Task: estimate the r2SCAN result for a neutral Ru-site vacancy in Ru$_3$Al$_2$B$_2$ in Cmmm (Ru-rich chemical potentials, position 4i, (x, y, z) = (0, 0.17, 0)).
Answer: formation energy 1.0 eV

Q: What does HSE06 give for F substituting for O in Sr$_6$Pd$_5$O$_{15}$ in C2 (Wyckoff position 4c at (0.14, 0.85, 0.85))?
A: The transition level above valence band (+1/0) is 1.12 eV, the transition level below conduction band (+1/0) is 1.43 eV, the transition level above valence band (0/-1) is 1.53 eV and the transition level below conduction band (0/-1) is 1.02 eV.

Q: What does r2SCAN+rVV10 give for PtNb$_8$S$_{20}$ in C2/m?
A: The layer spacing in the crystal is 7.37 Å and the shortest contact between layers is 3.22 Å.

Task: estimate the r2SCAN result for CrSn$_2$ (011) in Fddd (Sn-terminated, with Cr beneath).
Answer: surface energy 0.6 J/m2